DFT results

PBEsol gives Ruddlesden–Popper Sr3V2O7 (I4/mmm) (+1.2% [100] uniaxial strain) (remark: doubtful) a cell volume per atom of 12.1 A^3/atom.